{"compound": "PuSr2NaO6", "space_group": "P2_1/c", "system": "300 K", "method": "r2SCAN meta-GGA", "lattice thermal conductivity along the a axis within a single 100 nm grain [W/m-K]": 1.9, "lattice contribution to the thermal conductivity along b within one grain of size 100 nm [W/m-K]": 1.7, "intragrain lattice thermal conductivity along c for a grain size of 100 nm [W/m-K]": 1.8}